Simulation summary

When hexagonal MoS2(0001)/BaI2(100) is calculated with r2SCAN+rVV10, the work per unit area to separate the interface into two free surfaces is 0.198 J m⁻², the shortest interatomic distance across the interface is 3.56 Å and the potential step due to the interface dipole is -0.0657 eV.
When CaF2(111)/tetragonal PbTiO3(100), coincidence cell 2 is calculated with r2SCAN+rVV10, the work per unit area to separate the interface into two free surfaces is 0.837 J m⁻², the shortest interatomic distance across the interface is 2.01 Å and the potential step due to the interface dipole is -0.312 eV.
We ran r2SCAN+rVV10 on Ti2GaN(0001)/MgO(100) and found that its shortest interatomic distance across the interface is 2.43 Å and its potential step due to the interface dipole is 2.71 eV.
We ran r²SCAN on Hf4Os3Zn (P4/mmm, No. 123) and found that its shear elastic modulus is 111 GPa and its Young's modulus E is 281 GPa.